{"compound": "(2×1) Si(100) with H on every dimer atom, one each", "system": "etch step (*O)(*Si)(*SiH)SiF + HF(g) → (*O)(*Si)SiF2 + *SiH2 (HF breaking the Si-Si dimer bond; O inserted in one of its back bonds), 1.18 nm² supercell", "method": "ωB97M-V//r2SCAN+rVV10 with a CCSD(T) cluster correction", "remark": "r2SCAN+rVV10 missed its lab check on barriers", "barrier height measured from the adsorbed state [eV]": 1.81, "transition-state energy relative to the separated reactants [eV]": 1.47, "reverse barrier [eV]": 3.42}